DFT results

In3Se2S2 (C2/m), (110) surface, 7.4 Å film | PBEsol+D3(BJ) | near-Fermi-level density of states (DOS, window half-width ≈ 0.2 eV) 0.418 states/eV per atom
Mg2ScZn (I4/mmm, #139), (100)-oriented surface, 6.8 Å film | DFT-PBEsol | near-Fermi-level density of states (DOS, window half-width ≈ 0.2 eV) 0.902 states/eV per atom
ordered Hf0.25Ti0.75As0.5P0.5 (P3m1, #156), (11-20)-oriented surface, 8.9 Å film | DFT-PBEsol | near-Fermi-level density of states (DOS, window half-width ≈ 0.2 eV) 0.636 states/eV per atom
ZrPt6Zn5 (Cmmm, #65), (010)-oriented surface, 12.0 Å film | r2SCAN+SOC | near-Fermi-level density of states (DOS, window half-width ≈ 0.2 eV) 0.496 states/eV per atom
Hf5MoRu4 (P4/mmm, #123), (101)-oriented surface, 12.6 Å film | DFT-HSE06 | near-Fermi-level density of states (DOS, window half-width ≈ 0.2 eV) 0.351 states/eV per atom
VRh8 (I4/mmm), (100) surface, 8.0 Å film | DFT-HSE06 | near-Fermi-level density of states (DOS, window half-width ≈ 0.2 eV) 0.776 states/eV per atom
SrPd4Si4 (I4/m, #87), (101)-oriented surface, 8.0 Å film | optB86b-vdW | near-Fermi-level density of states (DOS, window half-width ≈ 0.2 eV) 0.385 states/eV per atom
Hf2ZnIn (P4/mmm), (110) surface, 4.3 Å film | DFT-r2SCAN | near-Fermi-level density of states (DOS, window half-width ≈ 0.2 eV) 1.532 states/eV per atom
Ag3GaAl2 (Pmmn, #59), (010)-oriented surface, 13.1 Å film | DFT (LDA) | near-Fermi-level density of states (DOS, window half-width ≈ 0.2 eV) 0.246 states/eV per atom
YScAs (P4/nmm, #129), (100)-oriented surface, 4.1 Å film | DFT-r2SCAN | near-Fermi-level density of states (DOS, window half-width ≈ 0.2 eV) 1.311 states/eV per atom
HfTa2NbC4 (R3m, #160), (11-20)-oriented surface, 7.9 Å film | DFT-HSE06 | near-Fermi-level density of states (DOS, window half-width ≈ 0.2 eV) 0.233 states/eV per atom
Ca2Cu3Ga (P63/mmc), (10-10) surface, 4.6 Å film | DFT-PBEsol | near-Fermi-level density of states (DOS, window half-width ≈ 0.2 eV) 0.638 states/eV per atom
NbSiC2 (Pmn2_1, #31), (100)-oriented surface, 6.3 Å film | DFT-PBEsol | near-Fermi-level density of states (DOS, window half-width ≈ 0.2 eV) 0.360 states/eV per atom
Sc5CoAg4 (P4/mmm, #123), (110)-oriented surface, 6.9 Å film | DFT-PBEsol | near-Fermi-level density of states (DOS, window half-width ≈ 0.2 eV) 1.021 states/eV per atom | max. atomic spin moment m_s 0.000 μ_B
ZrTaRu (I4mm, #107), (100)-oriented surface, 11.1 Å film | OFR2 | near-Fermi-level density of states (DOS, window half-width ≈ 0.2 eV) 0.741 states/eV per atom
V2Ru2Ga (Cmcm, #63), (010)-oriented surface, 10.6 Å film | HISS | near-Fermi-level density of states (DOS, window half-width ≈ 0.2 eV) 0.577 states/eV per atom
Ti2Ga3 (P4/m, #83), (110)-oriented surface, 17.6 Å film | r2SCAN+SOC | near-Fermi-level density of states (DOS, window half-width ≈ 0.2 eV) 0.622 states/eV per atom
NiAu2In (I4/mmm, #139), (100)-oriented surface, 8.1 Å film | DFT (LDA) (remark: doubtful) | near-Fermi-level density of states (DOS, window half-width ≈ 0.2 eV) 0.583 states/eV per atom
Cu3Au-type TaIr3 | DFT (LDA) | near-Fermi-level density of states (DOS, window half-width ≈ 0.2 eV) 0.388 states/eV per atom | average band velocity magnitude at E_F 5.970 10⁵ m/s
Hf2AlC MAX phase, (10-10)-oriented surface, 5.6 Å film | r2SCAN+D3(BJ) | near-Fermi-level density of states (DOS, window half-width ≈ 0.2 eV) 0.725 states/eV per atom
Rb (I4/mmm, #139), (001)-oriented surface, 16.0 Å film | HISS (remark: doubtful) | near-Fermi-level density of states (DOS, window half-width ≈ 0.2 eV) 0.993 states/eV per atom
Mg3IrAu2 (P4/mmm) | r2SCAN+SOC | near-Fermi-level density of states (DOS, window half-width ≈ 0.2 eV) 0.292 states/eV per atom
NaFeP (P4/nmm, #129) | HLE17 | near-Fermi-level density of states (DOS, window half-width ≈ 0.2 eV) 0.336 states/eV per atom
Hf6Zr2N (Fm-3m, #225), (111)-oriented surface, 20.6 Å film | optB88-vdW | near-Fermi-level density of states (DOS, window half-width ≈ 0.2 eV) 1.156 states/eV per atom
Ba3SrPt3 (R-3), (11-20) surface, 9.3 Å film | rev-vdW-DF2 | near-Fermi-level density of states (DOS, window half-width ≈ 0.2 eV) 0.549 states/eV per atom
HfZr2N (Cmc2_1, #36), (100)-oriented surface, 8.0 Å film | HSEsol | near-Fermi-level density of states (DOS, window half-width ≈ 0.2 eV) 0.529 states/eV per atom
Nb2V2C3 (C2/m, #12), (001)-oriented surface, 5.0 Å film | r2SCAN+SOC | near-Fermi-level density of states (DOS, window half-width ≈ 0.2 eV) 0.580 states/eV per atom
Ru2Co3 (C2/m, #12), (100)-oriented surface, 7.2 Å film | mBEEF | near-Fermi-level density of states (DOS, window half-width ≈ 0.2 eV) 0.905 states/eV per atom | spin polarization P close to the Fermi level -3.46 % | max. atomic spin moment m_s 2.022 μ_B
VHfTaC3 (I4mm, #107), (110)-oriented surface, 8.8 Å film | r2SCAN+D3(BJ) | near-Fermi-level density of states (DOS, window half-width ≈ 0.2 eV) 0.393 states/eV per atom
BaMgAu2Zn2 (P-3m1, #164), (10-10)-oriented surface, 11.7 Å film | HISS (remark: doubtful) | near-Fermi-level density of states (DOS, window half-width ≈ 0.2 eV) 0.374 states/eV per atom
Ba2Pt2In (C2/c, #15) | DFT-r2SCAN | near-Fermi-level density of states (DOS, window half-width ≈ 0.2 eV) 0.372 states/eV per atom
ScZrP2 (P4/mmm, #123), (110)-oriented surface, 10.5 Å film | HSE12s | near-Fermi-level density of states (DOS, window half-width ≈ 0.2 eV) 0.224 states/eV per atom